Formula & Space group & System & Functional & Result \\
\hline
ZnSiO$_3$ (zinc metasilicate) & Ibam, orthorhombic & manganese atom occupying a silicon lattice site (Mn$_{Si}$), 1 out of 8 & r²SCAN & calculated widest gap near the Fermi level 1.446 eV; calculated gap between filled and empty levels 1.446 eV \\
LaPdSn(10$\bar{1}$0) slab & P$\bar{6}$2m, hexagonal & 13.1-Å-thick slab & HISS & density of states within about 0.2 eV of the Fermi level 0.396 states/eV per atom \\
Sn$_2$GeSi$_3$N$_8$ & R3m, rhombohedral & neutral silicon-site vacancy (V$_{Si}$), 28-atom supercell & r²SCAN & largest spin moment on one atom 0.606 μB \\
ScAs (scandium monoarsenide) & P6$_3$/mmc, hexagonal & titanium atom occupying a scandium lattice site (Ti$_{Sc}$), 1 out of 16 & MACE-MPA-0 (machine-learned potential) & substitution energy 0.93 eV \\